Calculated properties

With WC, we obtain for B₄Co₆YZr (P6/mmm) (remark: doubtful: it includes the strain energy of another functional's geometry) an alloy formation enthalpy from the P6/mmm parent compounds YCo₃B₂ and ZrCo₃B₂ of 5.354 meV atom⁻¹.